First-principles data

| crystal | space group | system | theory | remark | result |
|---|---|---|---|---|---|
| NbS6SnV | Cm, #8 | - | r²SCAN+D3(BJ) | - | density of states within about 0.2 eV of the Fermi level 0.176 states/eV per atom; spin polarisation near the Fermi level 88.92 %; largest spin moment on one atom 1.592 μB |
| Ag2Ga2ScSr | P-3m1, #164 | under uniaxial strain of +2.25% in the [0001] direction, other dimensions fixed | hybrid DFT (HSE06) | - | density of states within about 0.2 eV of the Fermi level 0.376 states/eV per atom; energy relative to the unstrained cell 3.346 meV/atom; uniaxial stress, positive in tension 2.043 GPa |
| AgSbSe2 | R-3m, #166 | - | DFT-PBEsol | - | density of states within about 0.2 eV of the Fermi level 0.147 states/eV per atom; shear modulus (Hill average) 22.35 GPa; Young's modulus (Hill average) 60.68 GPa; elastic constant C11 110.4 GPa; elastic constant C12 55.79 GPa; elastic constant C13 58.89 GPa |
| Co2Ni3Pd2 | Cm, #8 | +1.5% [010]/[100] shear strain | hybrid DFT (HSE06) | - | density of states within about 0.2 eV of the Fermi level 0.316 states/eV per atom; spin polarisation near the Fermi level -34.02 %; largest spin moment on one atom 2.295 μB |
| Pd7Li3 | C2/m | - | DFT (LDA) | - | density of states within about 0.2 eV of the Fermi level 0.783 states/eV per atom |
| WZn7 | Fm-3m, #225 | - | DFT (r2SCAN) | - | density of states within about 0.2 eV of the Fermi level 0.239 states/eV per atom; shear modulus (Hill average) 54.75 GPa; Young's modulus (Hill average) 143.2 GPa; elastic constant C11 168.2 GPa; elastic constant C12 102.1 GPa; elastic constant C44 76.79 GPa |
| Ag5Al4 | I4/mmm, #139 | - | DFT-PBEsol | - | density of states within about 0.2 eV of the Fermi level 0.351 states/eV per atom; energy relative to the P-1 structure 29.20 meV/atom |
| BCHf6Si2 | C2/m, #12 | - | SCAN | - | density of states within about 0.2 eV of the Fermi level 0.503 states/eV per atom |
| Nb4V2Mo3 | P-3m1 | - | SCAN+rVV10 | - | density of states within about 0.2 eV of the Fermi level 1.014 states/eV per atom |
| AlCuZr | Imma, #74 | - | LAK | - | density of states within about 0.2 eV of the Fermi level 1.057 states/eV per atom |
| Ni6InSb | P4/mmm | - | HSE12s | - | density of states within about 0.2 eV of the Fermi level 0.387 states/eV per atom |
| CoPdSn2 | P-3m1 | - | vdW-DF | - | density of states within about 0.2 eV of the Fermi level 0.665 states/eV per atom; mean Fermi velocity 5.402 10⁵ m/s; shear modulus (Hill average) 32.02 GPa; Young's modulus (Hill average) 85.92 GPa; elastic constant C11 117.8 GPa; elastic constant C12 83.84 GPa |
| AlB2InP4 | P3m1, #156 | - | vdW-DF-C09 | - | density of states within about 0.2 eV of the Fermi level 0.106 states/eV per atom |
| Ni6Se | R-3m, #166 | - | DFT (r2SCAN) | - | density of states within about 0.2 eV of the Fermi level 1.054 states/eV per atom |
| OScSn | P4/nmm, #129 | - | optB86b-vdW+U | - | density of states within about 0.2 eV of the Fermi level 0.259 states/eV per atom |
| Co2MoNi | P4/mmm, #123 | - | DFT-PBEsol | doubtful: the average over energy may be far from the value at the Fermi level itself, and can even change the other way | density of states within about 0.2 eV of the Fermi level 0.832 states/eV per atom |
| Fe2Ni3PtRe4 | P4mm, #99 | - | DFT (r2SCAN) | - | density of states within about 0.2 eV of the Fermi level 0.843 states/eV per atom; spin polarisation near the Fermi level 9.01 %; largest spin moment on one atom 2.420 μB |
| S2Se2Te2Ti3 | P3m1, #156 | - | DFT (LDA) | - | density of states within about 0.2 eV of the Fermi level 0.685 states/eV per atom |
| B4CoFeNi2 | Pm, #6 | - | DFT (r2SCAN) | - | density of states within about 0.2 eV of the Fermi level 0.399 states/eV per atom |
| FeIr4Si2 | R-3m, #166 | - | OFR2 | - | density of states within about 0.2 eV of the Fermi level 0.271 states/eV per atom; spin polarisation near the Fermi level 20.79 %; largest spin moment on one atom 3.053 μB |
| AlCu2Zr5 | I4/mmm, #139 | - | rSCAN | - | density of states within about 0.2 eV of the Fermi level 0.765 states/eV per atom |
| AuIr5 | P4/mmm, #123 | - | DFT (r2SCAN) | - | density of states within about 0.2 eV of the Fermi level 0.896 states/eV per atom; shear modulus (Hill average) 146.3 GPa; Young's modulus (Hill average) 379.7 GPa; elastic constant C11 582.4 GPa; elastic constant C12 175.2 GPa; elastic constant C13 220.6 GPa |
| Rh3Tl4 | R-3m, #166 | - | DFT (LDA) | - | density of states within about 0.2 eV of the Fermi level 0.681 states/eV per atom |
| InPbSb | R3m, #160 | constrained to the InSnSb lattice | DFT (r2SCAN) | - | density of states within about 0.2 eV of the Fermi level 0.415 states/eV per atom |